formula  functional  remark  result
Gd3Si5 on Si(111), with segregated Bi  r²SCAN with HSE06 band edges  this method failed its lab check; 4f levels left out  electron barrier 0.05 eV; hole barrier 1.07 eV
Sn(100) (I4₁/amd)/Cu₃TaSe₄(110) (P4̄3m)  r²SCAN+rVV10  this method failed a lab check: work of separation  work of separation 0.65 J/m²
TiNi/4H-SiC(0001) Schottky junction  r²SCAN with HSE06 band edges  this method failed its lab check  electron barrier 1.19 eV; hole barrier 1.95 eV
LaAl₀.₇₅Y₀.₂₅O₃/SrSnO₃ grown on LaGa₀.₅In₀.₅O₃(001)  a dielectric-dependent hybrid+SOC  -  hole barrier from the first layer into the second 0.689 eV; computed first layer's gap 6.346 eV; computed second layer's gap 4.434 eV
P6422 TaSi2(0001) on P-1 In4Sn3O12(001)  r²SCAN+rVV10  this method failed a lab check: work of separation  work of separation 2.33 J/m²
Ca(110) (Fm3̄m)/CsPbF₃(110) (Pm3̄m)  r²SCAN+rVV10  -  shortest distance across 2.11 Å; interface dipole 0.22 eV
Ti₂AlN(0001) (P6₃/mmc) on top of Gd₂O₃(110) (Ia3̄)  r²SCAN+rVV10 with HSE06 band edges  this method failed a lab check: a barrier's change between two metals on one substrate; 4f levels left out  electron barrier 1.06 eV; hole barrier 4.33 eV
C2/c Ba2ZnO3(001) on I4mm BaSrTi2O6(110) [perovskite (100)]  r²SCAN+rVV10  -  work of separation 2.42 J/m²; shortest distance across 1.83 Å; interface dipole -2.49 eV